{"formula": "Hf5Te4", "sg": "I4/m", "xc": "r2SCAN", "formation energy [eV per atom]": -0.72}
{"formula": "Ta7Mo", "sg": "Cmmm", "xc": "r²SCAN+rVV10", "formation energy [eV per atom]": -0.05}
{"formula": "Y2CTe", "sg": "No. 166", "xc": "HSE06", "formation energy [eV per atom]": -1.04}
{"formula": "InGaSnO5", "sg": "No. 10", "xc": "r2SCAN", "formation energy [eV per atom]": -1.92}
{"formula": "Pd5CuP", "sg": "No. 123", "xc": "r2SCAN", "formation energy [eV per atom]": -0.33}
{"formula": "ScMoGe", "sg": "Pnma", "xc": "r2SCAN", "formation energy [eV per atom]": -0.61}
{"formula": "Sb2AsSe2", "sg": "C2/m", "xc": "r²SCAN+D4", "formation energy [eV per atom]": -0.20}
{"formula": "Ag2BeSnS4", "sg": "I-4", "xc": "r2SCAN", "formation energy [eV per atom]": -0.55}
{"formula": "KLuZnTe3", "sg": "No. 63", "xc": "r²SCAN+rVV10", "formation energy [eV per atom]": -1.22}
{"formula": "Sc4Ag3Zn", "sg": "No. 123", "xc": "r2SCAN", "formation energy [eV per atom]": -0.31}
{"formula": "Ba(N3)2", "sg": "P21/m", "xc": "r²SCAN+rVV10", "formation energy [eV per atom]": -0.29, "expt.": "formation enthalpy -22 kJ/mol, or -0.0326 eV/atom"}
{"formula": "In2AlP3", "sg": "I-4m2", "xc": "HSE06", "formation energy [eV per atom]": -0.46}